Calculated properties

Formula	Space group	Case	Method	Remark	top zone-centre optical mode [cm^-1]
Co2Y2Mg	Immm, no. 71	1.5 GPa	DFT-PBEsol	without LO-TO splitting	287